## Mg3TeO6 in R-3, Sb on Te's site, site 3a at 0 0 0
r²SCAN with HSE06 band edges results
remark: further charges may be stable
N_unpaired (q = 0): 1
N_unpaired (q = -1): 0.00

## beta-Si3N4, B–Si defect pair (B_Si–Si_N)
r2SCAN meta-GGA results
remark: B_Si–Si_N(0) can rearrange into a lower defect; B_Si–Si_N(-2) can rearrange into a lower defect; B_Si–Si_N can rearrange into a lower defect
transition level ε(0/2−) measured from the VBM: 3.30 eV

## Y2B3C2 in Cmmm, #65, neutral Y vacancy, at the Y-rich extreme
r2SCAN meta-GGA results
formation energy without structural relaxation: 4.78 eV

## (110) CuAs2O6 surface in C2/c, #15, O (out of AsO) termination above As (out of AsO) and 2 O
r2SCAN meta-GGA results
unoccupied surface-state depth (Ec − Ess): 0.35 eV
scalar surface stress ½ Tr f (positive if tensile): 1.3 N/m